Formula & Symmetry & Theory & G-modulus [GPa] & Young's modulus (Y) [GPa] & Poisson's coefficient ν & Volumetric mass density [g/cm^3] & Bulk modulus of elasticity [GPa] & Elastic anisotropy index Aᵁ \\
\hline
cubic Rb$_{3}$SbS$_{3}$ & #198 & r²SCAN+rVV10 & 8.6 & 22.0 & 0.29 & 3.38 & 17.2 & 0.00 \\
Y2FeO5 & Pnma & r²SCAN+U & 62.9 & 165 & 0.32 & 4.93 & 149 & 0.13 \\
orthorhombic Pr$_{3}$Zn$_{11}$ & #71 & DFT-r2SCAN & 37.0 & 95.6 & 0.29 & 7.24 & 76.1 & 0.62 \\
CuSe6F2 & P-1 & r²SCAN+rVV10 & 10.0 & 26.2 & 0.30 & 4.81 & 17.9 & 4.1 \\